Calculated properties

When Co in No. 194 (compression ∥ [0001], all other σij = 0) is calculated with PBEsol, the compressive load per unit instantaneous area at 12% axial shortening is 50.9 GPa, the compressive load per unit instantaneous area at 14% axial shortening is 55.6 GPa, the compressive load per unit instantaneous area at 16% axial shortening is 57.8 GPa, the compressive load per unit instantaneous area at 17% axial shortening is 57.2 GPa and the compressive load per unit instantaneous area at 18% axial shortening is 54.0 GPa.
When the aqueous cleavage of the Si-O bond of Si(OH)2F-OSiH3 (a cluster model of SiO2) by acetic acid (3 further explicit waters, etchant at 1 mol/L, associative path) is calculated with LC-ωPBE-D3(BJ)/SMD//B3LYP-D4 (remark: this method missed its lab check; the change with temperature is unreliable), the log10 of the Eyring rate constant per bond (s⁻¹) at 80 °C and 1 M etchant is -1.0.
When TiO₂ in the anatase structure with Ti-site substitution of 1 C per 8 f.u. (stress-free, space group P1, the ideal anatase cell's axes a ≤ b) is calculated with r²SCAN+rVV10 (remark: not checked against measurements; the cell is polar, so this may be a frozen ferroelectric's response; includes local shifts around the defects), the P_ion (formal charges) is 32.0 μC cm⁻².
When the Br₂ + Ga(OH)₂(AsH₂)(H₂O) reaction yielding AsH₂Br + GaBr(OH)₂(H₂O) in water (solutes in molecular (undissociated) form, 1 M in pure water, implicit solvation only) is calculated with DLPNO-CCSD(T)/CBS//B3LYP-D4 plus ωB97M-V/SMD solvation (remark: checked against only a few measurements), the reaction Gibbs energy ΔrG at 25 °C is -214.7 kJ/mol.
When Si-site Nb in low quartz (SiO₂) (μ_tot(q = -1) = 2 μB, μ_tot(q = -2) = 1 μB) is calculated with HSE06, the transition level ε(-/2-) measured from the VBM is 7.27 eV and the transition level ε(-/2-) measured down from the CBM is 0.56 eV.
We ran rev-vdW-DF2//r²SCAN+rVV10 on Hf(NEtMe)4 adsorbed on hydroxylated bixbyite Y2O3(111), with 3.1 bridging OH per nm² (coverage 0.52 per nm², reacted: HfC12H33N4 (with H from the surface, on O and Y)) (remark: not checked against measurements; other products may be lower) and found that its energy of reactive adsorption from the gas phase, negative for exothermic adsorption is -1.82 eV.
We ran HISS on O interstitial in 1:1:2 (In:Ga:Zn) amorphous In-Ga-Zn oxide (at a site where it rests at charge 0 as a peroxide ion, with O bonded to In at 2.17 Å, Zn at 2.25 Å, In at 2.31 Å, and O bonded to Zn at 1.95 Å, In at 2.12 Å) (remark: a learned potential made the glass; not checked against measurements, and a related check on crystals missed; one site in one model) and found that its transition level ε(0/2-) measured down from the CBM is 1.66 eV and its transition level ε(0/2-) measured from the VBM is 1.71 eV.
When Al(CH₃)₂Br* dissociation to Al(CH₃)₂* + Br* at the (321) surface of molybdenum is calculated with harmonic transition-state theory on RPBE//rev-vdW-DF2 (remark: the barrier may be too low, as DFT didn't follow the whole path), the log10(k1/s⁻¹), forward step, T = 200 °C is 11.2, the log10(k1/s⁻¹), forward step, T = 300 °C is 11.5, the log10(k1/s⁻¹), forward step, T = 400 °C is 11.6, the lg(k_rev/s⁻¹) at 300 °C, site-normalised, unit coverages is 2.0 and the log10 γ at 300 °C, γ = reaction probability per gas-surface collision is 0.0.
When solid Sn(C9H16NS2)2(C4H9)2 (C9H16NS2 has SMILES CCN(C(=S)[S-])C1CCCCC1, C4H9 has SMILES [CH2-]CCC) (P1̄ molecular crystal, primitive cell of 2 formula units, disorder represented by an ordered model) is calculated with rev-vdW-DF2, the calculated density is 1.395 g/cm^3.
We ran r²SCAN ΔSCF on r²SCAN+rVV10 geometries on an In atom (bonded to 3 Cl, and to Co and Si of the surface) of intact adsorbed InCl3 on bare CoSi2(111), ending in a Si-Co-Si trilayer (coverage 0.91 per nm²) (remark: not checked against measurements; at best metastable, as a reacted form is lower) and found that its ΔBE(In 3d5/2) vs. In bonded to 3 Cl in gas-phase InCl₃, after adding the work function Φ of the adsorbate-free surface is -3.30 eV, its indium 3d5/2 chemical shift (initial-state part, relative to indium bonded to 3 Cl in InCl₃ vapour, after adding the work function of the surface without adsorbates) is -0.51 eV and its screening contribution ΔE_scr to the In 3d5/2 XPS shift from In with 3 Cl nearest neighbours in InCl₃ vapour, after adding the surface's pre-adsorption work function is -2.79 eV.
When the gas-phase ion-pair formation e⁻ + Cu(OH)(Me-amd) → Cu(Me-amd)⁺ + OH⁻ + e⁻ (Me-amd: N,N'-dimethylacetamidinato) is calculated with B2GP-PLYP-D3(BJ)//ωB97X-D3(BJ) (remark: not checked against measurements), the thermochemical threshold Eth(0 K) is 7.81 eV.
We ran PBEsol ΔSCF on r²SCAN geometries on N on O's site in HfZrO4 in Pc (polar orthorhombic phase, Hf and Zr in alternate (001) planes, charge +1, on the O site with 2 Hf at 2.04 to 2.13 Å and 1 Zr at 2.17 Å, atom: O with 1 N at 1.54 Å, 1 Hf at 2.03 Å and 1 Zr at 2.15 Å, 1.5 Å from the defect) (remark: such values missed their lab check) and found that its O 1s core-level shift relative to the same site in the perfect crystal is 1.88 eV and its O 1s core-level shift with respect to the site-averaged pristine bulk value is 1.65 eV.
When NO bound to the (001) face of β-Mo₂N terminated by both molybdenum and nitrogen is calculated with RPBE//rev-vdW-DF2 (remark: the same calculation in rev-vdW-DF2 missed its lab check on binding energies), the harmonic-oscillator adsorption free energy at 10 Pa, 200 °C is -1.54 eV, the harmonic-oscillator adsorption free energy at 10 Pa, 300 °C is -1.27 eV and the harmonic-oscillator adsorption free energy at 10 Pa, 400 °C is -1.01 eV.
When a Zn atom (bonded to 4 O; 2.82 Å from the defect) at interstitial H (charge +1; as a hydroxyl; nearest metals In at 2.6 Å, In at 2.7 Å, Zn at 2.8 Å, Zn at 3.0 Å and In at 3.1 Å) in amorphous InGaZnO4 of low density (5.53 g/cm³) is calculated with r²SCAN (remark: such values missed their lab check; a learned potential made the glass), the nuclear quadrupole coupling constant C_Q of ⁶⁷Zn is 20.1 MHz and the EFG asymmetry parameter η is 0.18.
When an O atom (bonded to 3 Ga; 3.65 Å from the defect) at an O vacancy holding one H (charge -1; as H on metal; the missing O was bonded to 1 In and 2 Ga; nearest metals Ga at 1.5 Å, Ga at 1.7 Å, In at 2.7 Å, Zn at 3.1 Å and In at 3.5 Å) in In-Ga-Zn oxide (amorphous, 1:3:2 metal atomic ratio) is calculated with HSE06 on r²SCAN geometries (remark: such values missed their lab check; a learned potential made the glass; metals trap two of the electrons, and in HSE06 such forms are almost never as stable as charge +1), the C_Q(¹⁷O) is 5.31 MHz.
We ran transition-state theory on r²SCAN+rVV10 (no better than guessing on published processes) on the initial uptake of methylsilane with no inhibitor on (100)-oriented Si substrate (2×1, every dimer atom bonded to one H) relative to an amorphous SiO₂ substrate (4.1 OH/nm²) (precursor supplied at 10 Pa) (remark: this method missed its lab check on sticking probabilities; first steps on ideal surfaces, not a film's selectivity; one patch of a glass that a learned potential made; the slab has a lower form; this approach missed its lab check on selectivity) and found that its log10 uptake rate ratio (H-terminated Si/SiO₂) at 400 °C is -6.6, its log10 uptake rate ratio (H-terminated Si/SiO₂) at 500 °C is -5.5 and its log10 uptake rate ratio (H-terminated Si/SiO₂) at 600 °C is -5.2.